First-principles data

Si_Ru substitutional defect at the coincidence-site interface of RuAl(110) and TiN(111) with Ti termination of TiN (areal solute density 1/1.64 nm⁻², commensurate 13:21 surface cells, θ = 11.3°, ε(TiN) = 1.7%, -1.2%) was studied in r²SCAN (remark: not checked against measurements; an idealized interface, with no sites tried inside the TiN; the conductor would break within itself first), where its segregation energy at the TiN fracture surface relative to substitutional solute in bulk RuAl (negative if favourable) equals -0.30 eV.